Relaxed structures from a DFT study of S on Ge's site next to a vacancy of Ge in Ge (Fd-3m)

They can include metastable forms and reference structures, such as a clean host or a free molecule. Learned potentials proposed many of the starting structures, and made any amorphous part.

A periodic cell (Ge254S, charge +1, net moment 1 μB), relaxed in r2SCAN:
255
Lattice="-11.352 11.352 11.352 11.352 -11.352 11.352 11.352 11.352 -11.352" pbc="T T T"
Ge 9.927 12.77 -9.928
Ge 8.506 14.189 -8.507
Ge 12.772 7.098 -7.085
Ge 9.938 9.926 -7.099
Ge 7.073 12.78 -7.075
Ge 14.191 5.675 -5.672
Ge 5.703 8.478 -5.704
Ge 11.35 8.514 -5.672
Ge 8.51 11.338 -5.698
Ge 12.768 4.259 -4.256
Ge 4.262 7.097 -4.262
Ge 9.919 7.101 -4.26
Ge 7.059 9.948 -4.283
Ge 12.768 9.932 -4.252
Ge 9.916 12.763 -4.267
Ge 7.046 15.543 -4.308
Ge 5.451 11.429 -3.136
Ge 8.486 14.186 -2.859
Ge 5.659 16.994 -2.885
Ge 8.518 2.833 -2.834
Ge 14.188 2.84 -2.834
Ge 5.671 5.67 -2.841
Ge 11.345 5.679 -2.836
Ge 2.825 8.491 -2.827
Ge 8.491 8.525 -2.844
Ge 14.189 8.512 -2.836
Ge 11.344 11.356 -2.844
S 2.764 14.267 -2.764
Ge 6.971 12.741 -1.574
Ge 4.272 9.964 -1.504
Ge 1.417 1.418 -1.418
Ge 7.112 1.418 -1.402
Ge 12.772 1.414 -1.415
Ge 18.441 1.42 -1.415
Ge 4.261 4.251 -1.415
Ge 9.934 4.255 -1.415
Ge 15.612 4.259 -1.416
Ge 1.413 7.071 -1.414
Ge 7.089 7.095 -1.426
Ge 12.766 7.094 -1.417
Ge 9.916 9.938 -1.433
Ge 1.388 12.821 -1.388
Ge 4.201 15.651 -1.391
Ge 1.405 18.49 -1.405
Ge 8.442 11.356 -0.073
Ge 5.643 14.147 -0.052
Ge 2.839 0.004 0.001
Ge 8.54 -0.004 0.027
Ge 14.196 0.004 0.007
Ge 19.863 0.003 0.001
Ge -0.004 2.835 0.003
Ge 5.685 2.834 0.009
Ge 11.36 2.834 0.009
Ge 17.024 2.836 0.007
Ge 2.838 5.664 0.004
Ge 8.515 5.674 0.002
Ge 14.191 5.672 0.007
Ge 0.005 8.509 -0.006
Ge 5.671 8.531 -0.03
Ge 11.343 8.514 -0.003
Ge 2.876 11.365 -0.04
Ge -0.027 14.238 0.027
Ge 2.787 17.064 0.027
Ge -0.015 19.89 0.014
Ge 1.42 -1.408 1.424
Ge 7.102 -1.421 1.423
Ge 12.784 -1.414 1.436
Ge 4.259 1.419 1.422
Ge 15.619 1.411 1.436
Ge 1.415 4.249 1.424
Ge 12.779 4.247 1.431
Ge 7.107 4.255 1.43
Ge 18.444 4.255 1.425
Ge -1.42 7.095 1.419
Ge 4.253 7.105 1.399
Ge 9.932 7.093 1.42
Ge 15.609 7.084 1.429
Ge 7.084 9.937 1.399
Ge 12.763 9.924 1.422
Ge 1.419 9.952 1.389
Ge -1.423 12.765 1.422
Ge 4.252 12.769 1.424
Ge 9.889 12.77 1.373
Ge 7.067 15.602 1.381
Ge -1.422 18.449 1.422
Ge 9.978 1.418 1.462
Ge 1.408 15.622 1.451
Ge 2.831 -2.833 2.843
Ge 8.522 -2.837 2.841
Ge -0.002 0.003 2.841
Ge 5.677 -0.002 2.838
Ge 17.049 -0.015 2.841
Ge 2.837 2.834 2.842
Ge -0.002 5.675 2.838
Ge 5.678 5.682 2.83
Ge 11.36 5.669 2.843
Ge -2.836 8.516 2.835
Ge 2.84 8.527 2.82
Ge 8.51 8.515 2.829
Ge 5.676 11.348 2.836
Ge 11.325 11.348 2.811
Ge 0.007 11.353 2.833
Ge -2.839 14.192 2.839
Ge 2.838 14.19 2.844
Ge 8.492 14.186 2.814
Ge 5.673 17.021 2.83
Ge -2.838 19.861 2.838
Ge 14.196 -2.827 2.86
Ge 11.425 0.004 2.909
Ge 8.537 2.834 2.86
Ge 14.209 2.835 2.864
Ge 17.031 5.663 2.857
Ge 14.189 8.499 2.851
Ge -0.012 17.039 2.857
Ge 1.417 7.103 4.246
Ge 9.928 9.931 4.25
Ge -4.243 18.414 4.243
Ge 12.778 -4.257 4.262
Ge 4.258 -1.418 4.26
Ge 9.953 -1.415 4.267
Ge 15.634 -1.404 4.293
Ge 1.415 1.42 4.262
Ge 7.097 1.417 4.258
Ge 15.659 4.193 4.303
Ge -1.426 4.255 4.259
Ge 4.254 4.262 4.251
Ge 9.97 4.25 4.285
Ge -4.257 7.095 4.256
Ge 7.098 7.092 4.252
Ge 12.773 7.069 4.281
Ge -1.416 9.932 4.253
Ge 4.259 9.93 4.255
Ge -4.256 12.766 4.256
Ge 1.422 12.766 4.26
Ge 7.093 12.769 4.254
Ge -1.417 15.599 4.264
Ge 4.259 15.609 4.261
Ge 12.926 1.389 4.381
Ge 8.522 -5.67 5.673
Ge 5.675 -2.843 5.673
Ge 11.383 -2.82 5.68
Ge 2.834 -0.001 5.679
Ge 8.516 -0.004 5.675
Ge -0.007 2.836 5.68
Ge 5.675 2.838 5.672
Ge 11.404 2.795 5.709
Ge 14.236 5.642 5.692
Ge -2.859 5.661 5.673
Ge 2.836 5.681 5.67
Ge 8.522 5.669 5.679
Ge -5.672 8.519 5.672
Ge -0.005 8.509 5.673
Ge 5.678 8.509 5.676
Ge 11.354 8.513 5.675
Ge 2.841 11.347 5.677
Ge 8.513 11.35 5.674
Ge -2.833 11.352 5.674
Ge -5.675 14.186 5.674
Ge 0.005 14.184 5.679
Ge 5.68 14.19 5.677
Ge -2.834 17.014 5.679
Ge 16.908 2.641 5.792
Ge 14.492 0.08 5.901
Ge 7.101 -7.09 7.097
Ge 4.258 -4.258 7.097
Ge 9.953 -4.246 7.098
Ge 7.096 -1.422 7.092
Ge 12.858 -1.385 7.079
Ge 4.254 1.42 7.095
Ge 9.928 1.418 7.099
Ge 1.415 4.258 7.091
Ge 7.091 4.257 7.092
Ge -7.096 7.111 7.095
Ge -1.431 7.084 7.094
Ge 4.254 7.094 7.093
Ge 9.926 7.104 7.09
Ge -4.254 9.935 7.095
Ge 1.415 9.928 7.096
Ge 7.092 9.934 7.093
Ge -7.095 12.77 7.094
Ge -1.417 12.767 7.098
Ge 4.256 12.772 7.098
Ge 9.929 12.771 7.093
Ge -4.257 15.603 7.099
Ge 12.743 4.299 7.15
Ge 5.682 -5.671 8.516
Ge 11.347 -5.688 8.514
Ge 8.532 -2.824 8.511
Ge 5.674 -0.005 8.511
Ge 11.392 0.013 8.475
Ge 2.834 2.84 8.515
Ge 8.508 2.838 8.513
Ge -0.008 5.672 8.512
Ge 5.672 5.675 8.512
Ge -8.514 8.527 8.514
Ge -2.851 8.499 8.514
Ge 2.835 8.512 8.514
Ge 8.509 8.519 8.52
Ge -0.002 11.345 8.517
Ge -5.667 11.352 8.519
Ge 5.673 11.351 8.517
Ge -8.515 14.187 8.514
Ge 8.509 14.186 8.515
Ge 11.325 5.712 8.564
Ge 9.927 -7.102 9.936
Ge 7.105 -4.249 9.934
Ge 4.255 -1.424 9.936
Ge 9.963 -1.399 9.932
Ge 1.414 1.414 9.932
Ge 7.092 1.414 9.929
Ge -1.432 4.247 9.924
Ge 4.255 4.259 9.935
Ge 9.901 4.27 9.943
Ge -4.282 7.069 9.93
Ge 1.416 7.093 9.937
Ge 7.085 7.098 9.931
Ge -7.092 9.94 9.935
Ge -1.422 9.924 9.94
Ge 4.252 9.932 9.936
Ge 9.927 9.944 9.931
Ge 8.519 0.001 11.345
Ge -0.01 2.834 11.343
Ge 5.672 2.832 11.347
Ge -2.843 5.669 11.343
Ge -5.676 8.513 11.349
Ge 8.513 -5.677 11.353
Ge 5.678 -2.842 11.356
Ge 2.834 -0.007 11.354
Ge 2.835 5.679 11.358
Ge 8.494 5.687 11.363
Ge 0.002 8.514 11.36
Ge 5.672 8.513 11.353
Ge 7.098 -1.42 12.767
Ge 4.254 1.415 12.768
Ge 7.087 4.247 12.768
Ge 1.414 4.255 12.769
Ge -7.091 7.104 12.778
Ge -1.42 7.093 12.771
Ge 4.259 7.101 12.784
Ge 7.099 9.926 12.765
Ge 5.677 0 14.185
Ge 2.833 2.833 14.186
Ge -0.002 5.674 14.188
Ge 5.673 5.662 14.185
Ge 4.256 -1.417 15.605
Ge 1.401 1.418 15.591
Ge -1.43 4.256 15.596
Ge 4.252 4.251 15.608
Ge -4.253 7.093 15.605
Ge 2.832 0 17.018
Ge -0.01 2.834 17.018
Ge 2.84 5.67 17.032
Ge 1.416 -1.412 18.443
Ge 1.415 4.251 18.442
Ge -0.002 0.004 19.864

A periodic cell (Ge254S), relaxed in r2SCAN:
255
Lattice="-11.352 11.352 11.352 11.352 -11.352 11.352 11.352 11.352 -11.352" pbc="T T T"
Ge 8.512 8.511 -8.513
Ge 11.342 11.357 -8.509
Ge 8.495 14.181 -8.496
Ge 12.769 7.101 -7.085
Ge 9.923 9.937 -7.092
Ge 7.035 12.847 -7.037
Ge 14.191 5.676 -5.674
Ge 5.707 8.468 -5.708
Ge 11.344 8.519 -5.674
Ge 8.483 11.36 -5.709
Ge 7.031 15.541 -4.374
Ge 12.769 4.259 -4.254
Ge 4.26 7.095 -4.26
Ge 9.917 7.102 -4.259
Ge 12.764 9.932 -4.251
Ge 7.049 9.95 -4.291
Ge 9.903 12.765 -4.27
Ge 5.373 11.387 -3.171
Ge 8.483 8.53 -2.851
Ge 8.456 14.198 -2.888
Ge 5.676 16.989 -2.907
Ge 8.522 2.833 -2.831
Ge 14.19 2.841 -2.832
Ge 5.672 5.669 -2.841
Ge 11.345 5.681 -2.835
Ge 2.813 8.47 -2.813
Ge 14.187 8.512 -2.836
Ge 11.336 11.359 -2.849
S 2.759 14.268 -2.759
Ge 6.929 12.735 -1.623
Ge 4.269 9.936 -1.494
Ge 1.418 1.421 -1.419
Ge 7.118 1.417 -1.397
Ge 12.776 1.414 -1.411
Ge 18.437 1.42 -1.41
Ge 4.264 4.249 -1.415
Ge 9.94 4.253 -1.41
Ge 15.614 4.258 -1.41
Ge 1.408 7.054 -1.409
Ge 7.09 7.095 -1.426
Ge 12.767 7.092 -1.413
Ge 9.909 9.94 -1.437
Ge 1.39 12.815 -1.39
Ge 4.208 15.658 -1.405
Ge 1.407 18.495 -1.407
Ge 8.417 11.364 -0.102
Ge 5.638 14.145 -0.068
Ge 2.839 0.005 0.002
Ge 8.551 -0.001 0.035
Ge 14.201 0.007 0.015
Ge 19.861 0.005 0.009
Ge -0.005 2.832 0.004
Ge 5.688 2.834 0.011
Ge 11.369 2.836 0.018
Ge 17.026 2.839 0.017
Ge 2.837 5.655 0.01
Ge 8.516 5.675 0
Ge 14.193 5.672 0.015
Ge 0.004 8.503 -0.005
Ge 5.666 8.518 -0.022
Ge 11.339 8.517 -0.006
Ge 2.877 11.355 -0.042
Ge -0.023 14.236 0.023
Ge 2.793 17.066 0.019
Ge -0.014 19.892 0.014
Ge 1.416 -1.404 1.427
Ge 7.105 -1.42 1.424
Ge 12.789 -1.412 1.442
Ge 18.444 -1.415 1.427
Ge -1.429 1.428 1.428
Ge 4.259 1.42 1.425
Ge 15.621 1.413 1.448
Ge 1.415 4.246 1.427
Ge 12.794 4.239 1.448
Ge 7.113 4.254 1.432
Ge -1.42 7.096 1.419
Ge 4.255 7.095 1.406
Ge 9.935 7.092 1.421
Ge 7.083 9.937 1.39
Ge 12.762 9.924 1.419
Ge 1.419 9.951 1.388
Ge -1.42 12.766 1.42
Ge 4.253 12.768 1.415
Ge 9.875 12.767 1.356
Ge 1.412 15.624 1.445
Ge 7.063 15.6 1.37
Ge -1.423 18.452 1.422
Ge 9.996 1.416 1.477
Ge 2.831 -2.831 2.841
Ge 8.528 -2.834 2.842
Ge 5.68 -0.001 2.839
Ge 2.834 2.831 2.846
Ge -0.003 5.674 2.84
Ge 5.678 5.676 2.835
Ge 11.367 5.669 2.843
Ge -2.835 8.522 2.834
Ge 2.841 8.526 2.82
Ge 8.51 8.517 2.824
Ge 14.19 8.5 2.846
Ge 5.677 11.349 2.83
Ge 0.008 11.354 2.833
Ge 11.316 11.351 2.8
Ge -2.837 14.191 2.837
Ge 2.841 14.19 2.839
Ge 8.489 14.187 2.807
Ge 5.674 17.021 2.825
Ge 14.203 -2.821 2.869
Ge 11.454 0.012 2.934
Ge 17.061 0.008 2.867
Ge 8.545 2.834 2.862
Ge 14.239 2.847 2.894
Ge -0.009 17.039 2.854
Ge -4.248 7.101 4.248
Ge 1.417 7.105 4.244
Ge 9.928 9.932 4.247
Ge 7.092 12.77 4.25
Ge -4.24 18.407 4.24
Ge 12.778 -4.257 4.261
Ge 4.258 -1.416 4.261
Ge 9.962 -1.415 4.268
Ge 15.643 -1.401 4.303
Ge 1.409 1.42 4.266
Ge 7.102 1.418 4.259
Ge 9.981 4.248 4.288
Ge 15.726 4.192 4.317
Ge -1.432 4.263 4.255
Ge 4.254 4.259 4.254
Ge 7.101 7.092 4.251
Ge 12.781 7.068 4.283
Ge -1.413 9.935 4.251
Ge 4.261 9.931 4.252
Ge -4.255 12.767 4.254
Ge 1.427 12.767 4.257
Ge -1.413 15.598 4.263
Ge 4.26 15.611 4.257
Ge 12.976 1.384 4.422
Ge 8.517 -5.675 5.673
Ge 5.677 -2.843 5.672
Ge 11.375 -2.832 5.686
Ge 2.831 -0.001 5.679
Ge 8.521 -0.003 5.674
Ge -0.018 2.839 5.678
Ge 5.676 2.838 5.673
Ge 11.419 2.793 5.713
Ge 14.259 5.637 5.674
Ge -2.855 5.675 5.678
Ge 2.833 5.68 5.67
Ge 8.527 5.669 5.677
Ge -5.669 8.519 5.668
Ge 0.002 8.517 5.674
Ge 5.679 8.509 5.675
Ge 11.358 8.515 5.671
Ge 2.846 11.35 5.677
Ge -2.832 11.352 5.674
Ge 8.512 11.351 5.672
Ge -5.673 14.186 5.673
Ge 0.008 14.183 5.679
Ge 5.679 14.191 5.676
Ge -2.83 17.01 5.677
Ge 16.795 2.581 5.902
Ge 14.526 0.039 5.979
Ge 7.098 -7.093 7.097
Ge 4.259 -4.258 7.098
Ge 9.947 -4.255 7.096
Ge 7.1 -1.421 7.09
Ge 12.849 -1.414 7.083
Ge 4.254 1.422 7.093
Ge 9.937 1.416 7.099
Ge 1.409 4.258 7.09
Ge 7.094 4.258 7.092
Ge 12.757 4.306 7.143
Ge -7.094 7.111 7.093
Ge -1.424 7.093 7.086
Ge 4.253 7.094 7.093
Ge 9.929 7.107 7.089
Ge -4.253 9.935 7.095
Ge 1.421 9.933 7.094
Ge 7.091 9.935 7.093
Ge -7.093 12.77 7.092
Ge -1.414 12.767 7.099
Ge 4.258 12.774 7.098
Ge 9.927 12.772 7.092
Ge -4.255 15.601 7.1
Ge 5.682 -5.671 8.518
Ge 11.341 -5.697 8.515
Ge 8.532 -2.826 8.51
Ge 5.675 -0.002 8.505
Ge 11.394 0.003 8.475
Ge 2.831 2.841 8.513
Ge 8.513 2.838 8.51
Ge -0.016 5.672 8.51
Ge 5.673 5.676 8.513
Ge -8.511 8.529 8.51
Ge -2.847 8.5 8.513
Ge 2.835 8.511 8.516
Ge 8.51 8.52 8.52
Ge 0.002 11.346 8.519
Ge -5.663 11.354 8.521
Ge 5.672 11.351 8.52
Ge -8.513 14.186 8.512
Ge 8.505 14.183 8.517
Ge 11.333 5.714 8.558
Ge 9.924 -7.105 9.936
Ge 7.107 -4.247 9.934
Ge 4.257 -1.418 9.929
Ge 9.964 -1.401 9.933
Ge 1.41 1.414 9.928
Ge 7.094 1.415 9.925
Ge -1.45 4.238 9.909
Ge 4.254 4.259 9.934
Ge 9.907 4.272 9.939
Ge -4.284 7.068 9.922
Ge 1.412 7.091 9.936
Ge 7.085 7.101 9.934
Ge -7.092 9.942 9.936
Ge -1.42 9.924 9.941
Ge 4.251 9.932 9.939
Ge 9.924 9.948 9.935
Ge 5.677 -2.834 11.349
Ge 2.832 -0.006 11.349
Ge 8.519 0.002 11.343
Ge -0.019 2.836 11.334
Ge 5.673 2.831 11.343
Ge -2.844 5.669 11.337
Ge -5.672 8.514 11.346
Ge 8.512 -5.678 11.354
Ge 2.835 5.681 11.358
Ge 8.498 5.687 11.361
Ge 0.006 8.517 11.365
Ge 5.674 8.519 11.359
Ge 7.097 -7.089 12.783
Ge 4.266 -4.257 12.774
Ge 7.1 -1.417 12.764
Ge 4.253 1.415 12.765
Ge 7.089 4.246 12.764
Ge 1.409 4.253 12.763
Ge -7.09 7.107 12.775
Ge -1.421 7.092 12.768
Ge 4.258 7.103 12.787
Ge 5.673 -5.675 14.204
Ge 5.677 0 14.183
Ge 2.831 2.833 14.181
Ge -0.001 5.675 14.187
Ge 5.674 5.658 14.181
Ge 4.257 -1.417 15.605
Ge 1.396 1.417 15.585
Ge 4.252 4.249 15.606
Ge -1.432 4.255 15.591
Ge -4.251 7.093 15.602
Ge 2.831 0.002 17.015
Ge -0.012 2.834 17.016
Ge 2.841 5.669 17.031
Ge 1.416 -1.41 18.443
Ge 1.414 4.249 18.44
Ge -0.003 0.005 19.865

A periodic cell (Ge254S, net moment 2 μB), relaxed in r2SCAN:
255
Lattice="-11.352 11.352 11.352 11.352 -11.352 11.352 11.352 11.352 -11.352" pbc="T T T"
Ge 9.923 12.773 -9.924
Ge 8.512 8.516 -8.512
Ge 14.185 8.517 -8.511
Ge 8.495 14.179 -8.495
Ge 12.772 7.098 -7.084
Ge 9.937 9.932 -7.096
Ge 7.058 12.776 -7.058
Ge 8.512 5.677 -5.673
Ge 14.192 5.675 -5.672
Ge 5.691 8.521 -5.691
Ge 11.351 8.515 -5.673
Ge 8.507 11.336 -5.691
Ge 5.506 13.922 -5.507
Ge 7.092 4.26 -4.253
Ge 12.77 4.258 -4.254
Ge 4.263 7.112 -4.263
Ge 9.924 7.104 -4.255
Ge 7.058 9.969 -4.251
Ge 9.915 12.764 -4.263
Ge 7.03 15.506 -4.307
Ge 5.507 11.521 -3.104
Ge 5.662 16.982 -2.886
Ge 2.837 2.841 -2.838
Ge 8.514 2.839 -2.837
Ge 14.189 2.838 -2.835
Ge 5.671 5.684 -2.841
Ge 11.347 5.68 -2.838
Ge 2.841 8.533 -2.841
Ge 8.495 8.532 -2.848
Ge 11.344 11.356 -2.841
Ge 8.495 14.187 -2.841
S 2.762 14.266 -2.762
Ge 4.306 9.997 -1.521
Ge 7.031 12.721 -1.521
Ge 1.417 1.422 -1.418
Ge 7.102 1.419 -1.412
Ge 12.77 1.414 -1.416
Ge 18.444 1.423 -1.416
Ge 4.262 4.26 -1.418
Ge 9.933 4.258 -1.417
Ge 15.614 4.258 -1.415
Ge 1.427 7.1 -1.428
Ge 7.092 7.106 -1.425
Ge 12.769 7.095 -1.417
Ge 9.922 9.935 -1.425
Ge 1.389 12.817 -1.389
Ge 4.21 15.638 -1.389
Ge 1.407 18.479 -1.408
Ge 2.84 0.004 -0.001
Ge 8.523 -0.001 0.01
Ge 14.193 0.004 0.008
Ge 19.864 0.003 0.001
Ge -0.005 2.838 0.005
Ge 5.683 2.84 0.005
Ge 11.354 2.837 0.003
Ge 17.023 2.834 0.008
Ge 2.838 5.679 -0.002
Ge 8.513 5.68 -0.002
Ge 14.19 5.673 0.003
Ge 0.007 8.514 -0.007
Ge 5.667 8.547 -0.035
Ge 11.347 8.515 -0.002
Ge 2.886 11.365 -0.045
Ge 8.481 11.36 -0.035
Ge 5.662 14.141 -0.045
Ge -0.027 14.234 0.026
Ge 2.793 17.054 0.026
Ge -0.012 19.885 0.012
Ge 1.42 -1.409 1.423
Ge 12.776 -1.416 1.43
Ge 4.259 1.422 1.42
Ge 9.954 1.416 1.437
Ge 15.615 1.412 1.437
Ge 12.779 4.248 1.424
Ge 1.417 4.259 1.419
Ge 7.107 4.259 1.427
Ge 18.444 4.251 1.43
Ge -1.418 7.097 1.418
Ge 4.259 7.112 1.397
Ge 9.934 7.093 1.421
Ge 15.611 7.073 1.437
Ge 7.092 9.935 1.404
Ge 12.768 9.92 1.427
Ge 1.423 9.958 1.386
Ge -1.425 12.766 1.425
Ge 4.256 12.771 1.424
Ge 9.915 12.768 1.398
Ge 7.069 15.604 1.386
Ge -1.425 18.452 1.424
Ge 1.407 15.62 1.452
Ge 8.52 -2.837 2.84
Ge -0.001 0.003 2.84
Ge 5.676 -0.002 2.835
Ge 17.043 -0.016 2.845
Ge 2.837 2.839 2.838
Ge -0.005 5.674 2.839
Ge 5.677 5.685 2.828
Ge 11.359 5.668 2.838
Ge -2.84 8.508 2.84
Ge 2.84 8.529 2.818
Ge 8.512 8.515 2.832
Ge 5.679 11.348 2.836
Ge 0.005 11.352 2.833
Ge 11.342 11.351 2.828
Ge -2.841 14.195 2.841
Ge 2.839 14.188 2.844
Ge 8.499 14.188 2.818
Ge 5.675 17.022 2.833
Ge 14.2 -2.82 2.857
Ge 11.386 0.008 2.871
Ge 8.533 2.836 2.853
Ge 14.193 2.835 2.857
Ge 17.019 5.641 2.871
Ge 14.192 8.494 2.853
Ge -0.012 17.04 2.857
Ge 4.256 4.263 4.25
Ge 1.416 7.103 4.245
Ge 12.776 -4.246 4.26
Ge 4.258 -1.418 4.258
Ge 9.948 -1.417 4.259
Ge 15.603 -1.383 4.293
Ge 1.416 1.423 4.259
Ge 7.097 1.418 4.256
Ge 12.872 1.369 4.321
Ge 15.658 4.155 4.322
Ge -1.43 4.251 4.26
Ge 9.966 4.252 4.282
Ge -4.26 7.079 4.259
Ge 7.098 7.094 4.253
Ge 12.775 7.061 4.282
Ge -1.419 9.929 4.254
Ge 4.258 9.932 4.254
Ge 9.933 9.929 4.253
Ge -4.259 12.769 4.258
Ge 1.419 12.768 4.261
Ge 7.095 12.77 4.254
Ge -1.423 15.607 4.268
Ge 4.259 15.608 4.261
Ge -4.256 18.442 4.256
Ge 8.523 -5.667 5.675
Ge 14.193 -5.668 5.68
Ge 5.676 -2.841 5.675
Ge 11.387 -2.805 5.684
Ge 2.834 0 5.676
Ge 8.516 -0.004 5.672
Ge -0.008 2.834 5.68
Ge 5.674 2.838 5.671
Ge 11.397 2.789 5.689
Ge -2.871 5.641 5.684
Ge 14.238 5.63 5.689
Ge 2.835 5.681 5.669
Ge 8.518 5.67 5.676
Ge -5.673 8.511 5.672
Ge -0.01 8.504 5.675
Ge 5.677 8.511 5.675
Ge 11.357 8.509 5.676
Ge 2.838 11.347 5.678
Ge -2.836 11.351 5.675
Ge 8.516 11.35 5.675
Ge -5.676 14.193 5.676
Ge 0.001 14.188 5.68
Ge 5.681 14.19 5.678
Ge 14.456 0.169 5.844
Ge 12.873 -1.355 7.045
Ge 7.102 -7.089 7.096
Ge 12.77 -7.092 7.09
Ge 4.259 -4.257 7.098
Ge 9.954 -4.24 7.092
Ge 1.416 -1.417 7.099
Ge 7.097 -1.42 7.094
Ge 4.254 1.419 7.095
Ge 9.928 1.419 7.095
Ge 1.415 4.258 7.09
Ge 7.091 4.256 7.092
Ge 12.741 4.286 7.141
Ge -7.096 7.099 7.095
Ge -1.437 7.073 7.092
Ge 4.254 7.095 7.093
Ge 9.927 7.1 7.09
Ge -4.257 9.93 7.094
Ge 1.412 9.926 7.096
Ge 7.093 9.934 7.093
Ge -7.095 12.773 7.095
Ge -1.42 12.769 7.098
Ge 4.257 12.771 7.097
Ge 8.514 -8.513 8.515
Ge 5.683 -5.671 8.516
Ge 11.354 -5.673 8.514
Ge 2.837 -2.838 8.515
Ge 8.533 -2.823 8.512
Ge 5.674 -0.005 8.514
Ge 11.397 0.013 8.466
Ge 2.834 2.838 8.514
Ge 8.507 2.836 8.513
Ge -0.004 5.673 8.514
Ge 5.672 5.675 8.512
Ge -8.513 8.52 8.513
Ge -2.853 8.494 8.512
Ge 2.837 8.514 8.515
Ge 8.511 8.517 8.519
Ge -0.006 11.345 8.516
Ge -5.671 11.353 8.514
Ge 5.676 11.352 8.517
Ge 11.325 5.702 8.558
Ge 9.933 -7.093 9.934
Ge 7.107 -4.249 9.936
Ge 4.256 -1.426 9.94
Ge 9.966 -1.394 9.928
Ge 1.415 1.414 9.934
Ge 7.091 1.416 9.933
Ge -1.424 4.248 9.924
Ge 4.254 4.258 9.934
Ge 9.9 4.268 9.944
Ge -4.283 7.061 9.928
Ge 1.417 7.095 9.934
Ge 7.084 7.098 9.931
Ge -7.093 9.937 9.933
Ge -1.428 9.92 9.936
Ge 4.253 9.935 9.936
Ge 9.929 9.943 9.931
Ge 8.518 0 11.346
Ge -0.004 2.837 11.35
Ge -2.839 5.668 11.344
Ge -5.677 8.509 11.346
Ge 8.513 -5.678 11.357
Ge 5.677 -2.848 11.362
Ge 2.835 -0.007 11.357
Ge 5.672 2.836 11.351
Ge 2.838 5.68 11.357
Ge 8.494 5.688 11.364
Ge 0.001 8.515 11.357
Ge 5.672 8.515 11.353
Ge 7.098 -1.423 12.77
Ge 4.254 1.417 12.772
Ge 1.417 4.258 12.771
Ge 7.084 4.255 12.775
Ge -7.09 7.1 12.777
Ge -1.421 7.093 12.77
Ge 4.255 7.104 12.78
Ge -4.254 9.929 12.77
Ge 7.096 9.931 12.766
Ge 5.677 -0.001 14.187
Ge 2.837 2.839 14.19
Ge 0.001 5.68 14.191
Ge 5.672 5.677 14.192
Ge 4.258 -1.422 15.608
Ge 1.412 1.419 15.602
Ge -1.428 4.259 15.597
Ge 4.253 4.26 15.611
Ge -4.254 7.094 15.606
Ge 2.838 0.001 17.023
Ge -0.006 2.84 17.021
Ge 1.419 -1.415 18.444
Ge -1.42 1.422 18.445
Ge 0.001 0.004 19.864
